{"compound": "aqueous cleavage of the Ge-Ge bond of GeH2(GeH3)-GeH3 (a cluster model of germanium) by two HF", "system": "reactants plus 3 explicit H2O, preformed etchant complex conc. 1 M, direct non-adduct route", "method": "ωB97M-V/SMD//B3LYP-D4", "remark": "this method missed its lab check; ωB97M-V's barriers for Ge and SiGe are far above those from measured etch rates", "Gibbs energy barrier at 25 °C (largest rise from the reactants or any minimum reached first) [kJ/mol]": 163.2, "log10 of the Eyring rate per bond in s⁻¹ (25 °C, 1 mol/L of preassociated etchant)": -15.8}
{"compound": "the aqueous cleavage of the Ge-H bond of GeH(GeH3)2-H (a cluster model of germanium) by F⁻ with NH4⁺", "system": "3 further explicit waters, etchant at 1 mol/L, its parts already together, direct path with no adduct", "method": "PBE0-D3(BJ)/SMD//B3LYP-D4", "remark": "this method missed its lab check; ωB97M-V's barriers for Ge and SiGe are far above those from measured etch rates", "Gibbs energy barrier at 25 °C (largest rise from the reactants or any minimum reached first) [kJ/mol]": 141.6, "log10 of the Eyring rate per bond in s⁻¹ (25 °C, 1 mol/L of preassociated etchant)": -12.0}
{"compound": "aqueous cleavage of the Sn-O bond of Sn(CH3)(OH)2-OSn(OH)2CH3 (a cluster model of a tin-oxo resist) by H2O2 (keeping its O-O bond)", "system": "3 added explicit waters, c(etchant) = 1 mol/L, via initial addition of the new group to the metal", "method": "ωB97M-V/C-PCM//B3LYP-D4", "remark": "this method missed its lab check; the metal has fewer neighbors than in many solids, so may react far more easily than its film; the metal may hold too few waters; ωB97M-V's barriers on metals are below measured ones; forms with a further bridge, which can be much lower, were left out", "Gibbs energy barrier at 25 °C (largest rise from the reactants or any minimum reached first) [kJ/mol]": 37.0, "log10 of the Eyring rate per bond in s⁻¹ (25 °C, 1 mol/L of etchant)": 6.3}
{"compound": "Si–Si bond breaking by HCl attack on SiH(SiH3)2-SiH3 in water (cluster model for Si)", "system": "reactants plus 3 explicit H2O, preformed etchant complex conc. 1 M, direct non-adduct route", "method": "ωB97M-V/C-PCM//B3LYP-D4", "remark": "this method missed its lab check", "Gibbs energy barrier at 25 °C (largest rise from the reactants or any minimum reached first) [kJ/mol]": 147.6, "log10 of the Eyring rate per bond in s⁻¹ (25 °C, 1 mol/L of preassociated etchant)": -13.1}
{"compound": "the aqueous cleavage of the Si-N bond of Si(OH)3-NHCH3 (a cluster model of SiCN) by water (helped by H3PO4)", "system": "3 further explicit waters, etchant at 1 mol/L, associative path", "method": "r2SCAN-D4/SMD//B3LYP-D4", "remark": "this method missed its lab check; ωB97M-V's Si-N barriers are far below those from measured etch rates", "Gibbs energy barrier at 25 °C (largest rise from the reactants or any minimum reached first, even off the path) [kJ/mol]": 37.9, "log10 of the Eyring rate per bond in s⁻¹ (25 °C, 1 mol/L of etchant)": 6.2}
{"compound": "aqueous cleavage of the Si-Cl bond of Si(OSiH3)(OH)2-Cl (a cluster model of SiO2 with leftover Cl) by HF", "system": "1 M etchant, 3 more waters treated explicitly, associative channel", "method": "r2SCAN-D4/SMD//B3LYP-D4", "remark": "this method missed its lab check", "Gibbs energy barrier at 25 °C (largest rise from the reactants or any minimum reached first) [kJ/mol]": 38.4, "log10 of the Eyring rate per bond in s⁻¹ (25 °C, 1 mol/L of etchant)": 6.1}
{"compound": "aqueous Si–N bond cleavage by HF2⁻ at a SiH-NH corner site of the Si4(NH)6 cage model of silicon nitride (other corners H-terminated)", "system": "plus 3 explicit H2O, etchant conc. 1 M, proceeding associatively on a path other than the lowest found", "method": "r2SCAN-D4/SMD//B3LYP-D4", "remark": "this method missed its lab check; ωB97M-V's Si-N barriers are far below those from measured etch rates", "Gibbs energy barrier at 25 °C (largest rise from the reactants or any minimum reached first) [kJ/mol]": 40.1}
{"compound": "the aqueous cleavage of the Ga-O bond of Ga(OH)F(H2O)-OGa(OH)2(H2O) (a cluster model of Ga2O3) by H3PO4", "system": "3 further explicit waters, etchant at 1 mol/L, a path on which the metal first binds the new group", "method": "LC-ωPBE-D3(BJ)/SMD//B3LYP-D4", "remark": "this method missed its lab check; the metal has fewer neighbors than in many solids, so may react far more easily than its film; the metal may hold too few waters; ωB97M-V's barriers on metals are below measured ones; forms with a further bridge, which can be much lower, were left out", "Gibbs energy barrier at 25 °C (largest rise from the reactants or any minimum reached first) [kJ/mol]": 46.4, "log10 of the Eyring rate per bond in s⁻¹ (25 °C, 1 mol/L of etchant)": 4.7}